Simulation summary

Formula & Symmetry & Functional & Result & experimental value \\
\hline
H₄Ni₇Rh₄ & C2/m, No. 12 & r2SCAN & total magnetic moment per atom 0.50 μB/atom & - \\
Cl₂SiTe₂Zr₄ & I4/mmm, No. 139 & r2SCAN+rVV10 & mass per unit volume 5.44 g cm⁻³; cohesive energy 5.26 eV/atom; electronic DOS g(E_F) 0.621 per eV per atom & - \\
Fe₂O₁₃V₄ & P1̄, No. 2 & PBEsol & ΔH_f -2.05 eV/atom & - \\
AsPRu & Pmn2₁, No. 31 & r2SCAN & mass per unit volume 7.30 g cm⁻³; signed distance to the hull of all other phases (positive above) 6 meV per atom; cohesive energy 4.75 eV/atom & AsPRu (loellingite, Pnnm): density 7.41 g/cm³ (298 K) \\
O₈Sn₂Ti₃ & R3̄m, No. 166 & r2SCAN+rVV10 & mean atomic volume 15.0 A^3/atom & - \\
Ni₃P₂W & P2₁/m, No. 11 & r2SCAN & total magnetic moment per atom 0.00 μB/atom & - \\
Cr₃Lu₅O₁₂ & Pmc2₁, No. 26 & r2SCAN+U & mean atomic volume 11.3 A^3/atom & - \\
BaMg(OH)4 & P4/nmm & r2SCAN & mean atomic volume 13.8 A^3/atom & - \\